We ran DFT-PBE on ordered CsSr0.5Ca0.5Bi (Pccm, #49) and found that its formation energy is -0.73 eV per atom.
When Cd2GaKTe4 (I-4, #82) is calculated with DFT-r2SCAN, the formation energy is -0.56 eV per atom.
We ran DFT-HSE06 on NaAgP2S6 (C2) and found that its formation energy is -0.43 eV per atom.
We ran DFT-r2SCAN on Ba8CuS (P-3m1) and found that its formation energy is -0.46 eV per atom.